Al5As3S3 [No. 25], 600 K by r2SCAN meta-GGA -> lattice thermal conductivity 9.4 W/(m K), isotopically pure lattice thermal conductivity 9.4 W/(m K), lattice thermal conductivity in 100 nm grains 5.1 W/(m K), lattice thermal diffusivity 5.4 mm²/s, isochoric heat capacity 1.74 MJ/(m³ K), heat capacity weighted anharmonic linewidth percent of frequency 1.5
PtBaGeO6 [No. 149], 600 K by r2SCAN meta-GGA -> lattice thermal conductivity 2.3 W/(m K), isotopically pure lattice thermal conductivity 2.3 W/(m K), lattice thermal conductivity in 100 nm grains 2.0 W/(m K), lattice thermal diffusivity 0.89 mm²/s, isochoric heat capacity 2.61 MJ/(m³ K), heat capacity weighted anharmonic linewidth percent of frequency 4.0